Simulation summary

Formula; System; Functional; Remark; Result
mixed OH- and H-terminated Si(100)-(2×1), one of each on every dimer, OH all on one side of the dimer row; "reaction O-H* + O-MoO2Cl* → (O)2MoO2* + HCl (later ligand exchange; following O-H* + MoO2Cl2 → O-MoO2Cl* + HCl; the grafted Mo is bonded to one O of the surface), 1.18 nm² cell"; transition-state theory on ωB97M-V//r2SCAN+rVV10 with a CCSD(T) cluster correction; r2SCAN+rVV10 missed its lab check on barriers; "log10 of the rate constant in s⁻¹ at 100 °C 1.3; log10 of the rate constant in s⁻¹ at 200 °C 3.6; log10 of the rate constant in s⁻¹ at 300 °C 5.0; log10 of the rate constant in s⁻¹ at 400 °C 6.0"
α-cristobalite SiO2(101) with 4.9 single silanols per nm²; "reaction Al-O-H* + Hf(NMe2)4 → Al-O-Hf(NMe2)3* + HNMe2 (next cycle's ligand exchange; following O-H* + AlMe3 → O-AlMe2* + CH4 and then O-AlMe2* + H2O → O-AlMe(OH)* + CH4 and then O-AlMe(OH)* + H2O → O-Al(OH)2* + CH4; the grafted Al is bonded to one O and one OH of the surface), 1.63 nm² cell"; transition-state theory on ωB97M-V//r2SCAN+rVV10; "r2SCAN+rVV10 missed its lab check on barriers; a barrierless path may exist; a higher saddle may lie on the way; a lower path may exist; other bonds change too; the products lie above the transition state"; "log10 of the rate coefficient in s⁻¹ for crossing the barrier out of the adsorbed state at 100 °C 4.5; log10 of the rate coefficient in s⁻¹ for crossing the barrier out of the adsorbed state at 200 °C 6.3; log10 of the rate coefficient in s⁻¹ for crossing the barrier out of the adsorbed state at 300 °C 7.4; log10 of the rate coefficient in s⁻¹ for crossing the barrier out of the adsorbed state at 400 °C 8.2"